Calculated properties

[r2SCAN+SOC] RuZnSn4 (I4/mcm) (remark: doubtful): density of states within about 0.4 eV of the Fermi level = 0.271 states/eV per atom
[LDA (VWN)] 1T-PtSe₂ (P-3m1) (remark: doubtful: the average over energy may be far from the value at the Fermi level itself, and can even change the other way): density of states within about 0.4 eV of the Fermi level = 0.271 states/eV per atom